DFT results

The (Ti_Hf–V_O) defect complex in polar orthorhombic HfO2 (Pca21) (in its lowest form at each charge) was studied in hybrid DFT (HSE06) (remark: not checked against measurements), where its lowest principal value of the elastic dipole (positive if it expands the crystal) (charge +2, Fermi level at the valence band top) equals -13.9 eV, its middle principal value of the elastic dipole (positive if it expands the crystal) (charge +2, Fermi level at the valence band top) equals -5.4 eV and its highest principal value of the elastic dipole (positive if it expands the crystal) (charge +2, Fermi level at the valence band top) equals 1.2 eV. Within HISS + transition-state theory with a kT/h prefactor, O vacancy near the amorphous Al2O3/amorphous InGaZnO4 interface (2.0 Å into the amorphous Al2O3 from interface 2, total charge +1, reaction: H in the O vacancy → the vacancy + H on a nearby anion) (remark: one path at one site in one model; an end point may not be fully relaxed; not checked against measurements) is found to have a log10 of the zero-point-corrected forward rate per second (at 125 °C) of -23.7, a log10 of the zero-point-corrected forward rate per second (at 400 °C) of -8.5, a log10 of the zero-point-corrected reverse rate per second (at 125 °C) of 6.9 and a log10 of the zero-point-corrected reverse rate per second (at 400 °C) of 9.6. the aqueous-phase scission of the Si–Si bond in SiH3-SiH3 (a molecular model of silicon) by NH3 (3 further explicit waters, etchant at 1 mol/L, direct path with no adduct) was studied in ωB97M-V/SMD//B3LYP-D4 (remark: this method missed its lab check), where its electronic energy of the reactant complex relative to the separated reactants equals -16.1 kJ/mol, its electronic energy of the intermediate relative to the separated reactants (with the bond broken and a new group on the center) equals 78.8 kJ/mol, its electronic energy of the second transition state relative to the separated reactants (2 H transfers) equals 103.0 kJ/mol and its electronic energy of the product complex relative to the separated reactants equals -87.8 kJ/mol. P_Al in w-AlN (in its lowest form at each charge) was studied in DFT (r2SCAN) (remark: not checked against measurements), where its transition level above valence band (+2/0) equals 3.41 eV, its pressure coefficient of the transition level's height above the valence band (+2/0) equals 24 meV/GPa and its pressure coefficient of the transition level's depth below the conduction band (+2/0) equals 18 meV/GPa. Within RPBE + defect scattering theory, V_Al in Ru2Al3 (I4/mmm) (the 4e Al site) (remark: not checked against measurements) is found to have a residual resistivity in the dilute limit (averaged over directions) of 30.2 μΩ cm per at.%. Fd-3m Ge_(1−x)Al_x with x = 1.56% (6.8×10²⁰ substitutional Al atoms per cm³) (periodic array of neutral dopants, at the undoped r2SCAN lattice) was studied in DFT (r2SCAN), where its mean linear lattice strain if the cell were freed equals 0.047 % and its linear lattice strain per dopant density equals 0.69 Å³. Within r²SCAN on r²SCAN+rVV10 geometries, a C atom (bonded to 3 H and C) of intact adsorbed MeCHO on pristine cobalt (0001) substrate (coverage 1.19 per nm²) is found to have a Bader charge of C (ground state) of 0.00 e, a Bader charge of C (with the core hole, counting its charge) of -1.12 e and an adsorbate's gain of Bader electrons with the core hole (which overstates the charge transfer) of 0.59. Within HSE06 ΔSCF on r²SCAN+rVV10 geometries, a C atom (in C4H8O; bonded to H, O and C, and to N of the surface) of reacted butanal (turned into C4H10NO (with NH2 from the slab, on Si)) on β-Si3N4(0001) with 6.0 NH2 and 6.0 NH per nm² (coverage 0.67 per nm²) (remark: its lab check passed, but had no case like this; other products may be lower) is found to have a core-level C 1s binding energy (from the vacuum level of the adsorbate-free surface, calibrated to one measured line) of 291.50 eV. Within RPBE//rev-vdW-DF2, CO/Mo(111) (1.2 nm² cell) (remark: the surface itself rearranges) is found to have a mean adsorption energy per adsorbate (negative if bound) (19.1 per nm²) of -0.31 eV. Within PBEsol ΔSCF on r²SCAN+rVV10 geometries, an N atom (bonded to 2 C and Si, and to Ru of the surface; one of 2 alike) of intact adsorbed SiH2(NMe2)2 on bare, unpassivated (110) RuAl (coverage 1.00 per nm²) (remark: not checked against measurements; at best metastable, as a reacted form is lower) is found to have a core-level N 1s binding-energy shift (relative to N bonded to 2 C and Si in gaseous SiH2(NMe2)2, after adding the adsorbate-free surface's work function) of -0.90 eV. MoCl5 adsorbed on a full inhibitor layer of dichlorodimethylsilane (bound by SiMe2Cl2 + H* → SiC2H6Cl* + HCl; 2.8 per nm²) on OH-terminated amorphous SiO2 (4.1 OH nm⁻²) (1.45 nm² cell, gas at 10 Pa) was studied in transition-state theory on HSE06-D3(BJ)//r²SCAN+rVV10 (remark: not checked against measurements; one patch of a glass that a learned potential made; the slab has a lower form; with estimated vibrations), where its log10 of the equilibrium fractional coverage by the intact molecule, ignoring reactions (400 °C) equals -8.7. P on Si's site next to interstitial C in 4H-SiC (P63mc) (4H polytype, charge 0, Cs symmetry, local vibrational mode: the highest of 4, mainly a stretch of C-C) was studied in HSE06 at r²SCAN's lattice, where its harmonic wavenumber equals 1495 cm-1. Within rev-vdW-DF2 with HSE06 band edges, Al_Sb in α-Sb2Te3 (with the pure elements as reservoirs) (remark: an unsure finite-size correction; not checked against measurements) is found to have a formation energy with Fermi level in mid gap of -0.57 eV and a most stable charge with Fermi level in mid gap of 0.00 e. CaCd2 (Imma) (r2SCAN structure, axes a < b < c) was studied in r²SCAN + spin-orbit coupling, where its mean Fermi velocity equals 6.89 ×10⁵ m/s. Within B3LYP-D4/C-PCM with no outer waters, the monocation [In(SO3)(H2O)5]⁺ in water solution (pentagonal bipyramidal, singlet, ligand bound by 2 O; ligand, in any protonation state: sulfite) is found to have a shortest bond length from In to the ligand's O of 2.249 Å, a longest bond length from In to the ligand's O of 2.263 Å, a shortest bond length from In to water of 2.219 Å and a longest bond length from In to water of 2.301 Å. gaseous BiO (name: bismuth monoxide) was studied in B2GP-PLYP-D3(BJ)//ωB97X-D3(BJ) (remark: not checked against measurements), where its vertical ionization energy equals 7.93 eV, its adiabatic ionization energy equals 8.03 eV, its vertical electron affinity equals 0.97 eV, its adiabatic electron affinity equals 1.14 eV and its anion vertical detachment energy equals 1.08 eV. the gas-phase dissociative ionization e⁻ + RuCp(dmpd) → Ru(dmpd) + Cp⁺ + 2 e⁻ (dmpd: 2,4-dimethylpentadienyl) was studied in r²SCAN-D4//ωB97X-D3(BJ) (remark: not checked against measurements), where its thermochemical threshold energy at 0 K equals 13.40 eV. wz-AlN:Mg,Si with 8.33% Mg and 8.33% Si as percentages of all cation sites ((0001) film at +1% biaxial strain, one quasi-random Al40Mg4Si4N48 cell, single domain) was studied in DFT (r2SCAN) (remark: not checked against measurements), where its elastic constant C11 equals 371 GPa, its elastic constant C12 equals 119 GPa, its elastic constant C13 equals 103 GPa, its elastic constant C33 equals 334 GPa and its elastic constant C44 equals 121 GPa. An In atom (with a share of the trapped electrons; neighbours O at 2.23, 2.36 and 2.37 Å; nearest metal Ga at 3.01 Å; 3.85 Å from the defect) at interstitial H (charge -1; as a hydroxyl; nearest metals Ga at 2.4 Å, Ga at 2.5 Å, Ga at 2.5 Å, Ga at 2.7 Å and In at 3.3 Å) in amorphous indium gallium zinc oxide with an atomic ratio of In:Ga:Zn = 1:3:2 was studied in DFT (r2SCAN) (remark: a learned potential made the glass; it may ionize in a larger cell; metals trap two of the electrons, and in HSE06 such forms are almost never as stable as charge +1), where its gain of s electrons in the atom's sphere (relative to the same atom without the defect) equals 0.36. Within r²SCAN+rVV10//rev-vdW-DF2, the elementary step AlHF* → AlH* + F* at the Al/Ir-terminated (110) surface of IrAl (remark: this method puts whole depositions too far uphill; a bond is so stretched that an adsorbate may be little more than its pieces) is found to have a reaction energy (each species adsorbed separately) of 1.83 eV. Within PBEsol ΔSCF on r²SCAN+rVV10 geometries, an F atom (in BF2; bonded to B; one of 2 alike) of reacted BF3 (split into BF2 (on Si) and F (on Si)) on clean Si(100)-p(2×2) surface with asymmetric dimers (coverage 0.85 per nm²) (remark: its lab check passed, but had no case like this; other products may be lower) is found to have a core-level F 1s binding energy (from the vacuum level of the adsorbate-free surface, calibrated to one measured line) of 691.84 eV. the gas-phase dissociation ZnEt2(AsH3) → ZnEt2 + AsH3 was studied in PBE0-D3(BJ)//ωB97X-D3(BJ) (remark: not checked against measurements), where its bond dissociation energy at 0 K equals 0.13 eV. Within DFT (r2SCAN), an In atom (bonded to 6 O at 2.06 to 2.53 Å) in non-crystalline In2O3 (defect-free, quenched sample 4) (remark: such values missed their lab check, which had only other elements; a learned potential made the glass) is found to have a quadrupole coupling C_Q of ¹¹⁵In of 226 MHz and a field-gradient asymmetry η of 0.71. the CF2I + H channel of gas-phase CHF2I dissociation was studied in CCSD(T)//ωB97X-D3(BJ) (remark: not checked against measurements), where its bond dissociation energy at 0 K equals 4.18 eV.